Simulation summary

At the DFT-r2SCAN level, Al diffusion along the Σ13 (31-40)[0001] symmetric tilt grain boundary in hcp Ru (remark: this method missed its lab check) shows an energy change on segregation from the lowest-energy site in bulk Ru (negative if energetically favourable) of -0.74 eV.